Simulation summary

Calculations on a Cl atom (bonded to Hf; one of 4 alike) of intact adsorbed HfCl4 on Si(100)-(2×1), with one H on each dimer atom (coverage 0.85 per nm²) with HSE06 ΔSCF on r2SCAN+rVV10 geometries (remark: not checked against measurements) yield a Cl 2p3/2 CLS vs. Hf-bonded Cl in gas-phase HfCl4 of -1.76 eV.
With PBEsol ΔSCF on r2SCAN+rVV10 geometries, we obtain for a Cl atom (in Cl3Zr; bonded to Zr) of the adsorbed product of the step O-H* + ZrCl4 → O-ZrCl3* + HCl on hydroxylated (-111) face of monoclinic-phase HfO2 bearing 2.3 terminal and 2.3 bridging OH groups per square nanometer (coverage 0.76 per nm²) (remark: not checked against measurements; the product may have lower forms) a Cl 2p3/2 CLS vs. Zr-bonded Cl in gas-phase ZrCl4 of -2.26 eV.